First-principles data

crystal; symmetry; case; method; remark; result
ZrVSi; #129; -; r2SCAN; the magnetic order is undecided; "site magnetic moment (max.) 0.33 Bohr magnetons; μ0M 0.00 T; unsigned degree of spin polarisation at EF 0.00 %; ferromagnetic stabilization energy relative to the lowest competing magnetic order 0.0 meV per magnetic atom"
V₃SiC₂; #194; -; r2SCAN; -; "calculated density 5.43 g cm⁻³; decomposition energy ΔEd (compound minus competing phases) 63 meV/atom; E_coh 6.22 eV per atom; DOS(EF) 0.64 per eV per atom"
cubic SrZrO₃; -; -; r2SCAN+rVV10; -; "CB to CB+1 separation ΔE at the CBM k-point 0.00 eV; minimum splitting between the top two valence bands near the VBM 0.00 eV; minimum eigenvalue of the hole effective-mass tensor 1.93 m_e; mh* along the heaviest direction 1.93 m_e; energy separation between the VBM and the opposite-spin valence band edge 0.00 eV; energy separation to the next band at the valence band maximum 0.00 eV"
Y2Zr2N3; C2/m; -; r2SCAN; -; volume per atom 15.3 Å³ per atom
Cs₂K₂Au; #123; -; r2SCAN+rVV10; -; formation energy from the elements -0.09 eV per atom
cubic Ag₃PO₄; -; (100) slab; r2SCAN+rVV10; "about 0.4 eV more on a face of like energy; a learned potential puts a cut that couldn't be used 0.06 J/m² lower; the crystal distorts in a learned potential"; "electron affinity χ from a semilocal functional 5.35 eV; ionization potential (semilocal DFT) 5.90 eV"
Pt2Sn3; P63/mmc; (0001) surface; r2SCAN+rVV10; -; work function φ 4.03 eV
Th2Fe3B6; Cmmm; (221) surface, no spin; r2SCAN; -; work function φ 3.59 eV